Simulation summary

merenskyite (palladium ditelluride) by PBEsol -> unit-cell parameter a 4.041 Å, lattice constant c 5.065 Å, mass per unit volume 8.384 g/cm3, mean nearest-neighbor separation 2.697 Å, shortest bond length from Te to its first coordination sphere 2.697 Å, longest Te bond length in the first coordination shell 2.697 Å; vs experimental value: a = 4.037, c = 5.132 Å (merenskyite), density 8.3 g/cm³ (Cd(OH)2 (C6) type, single crystal, X-ray density)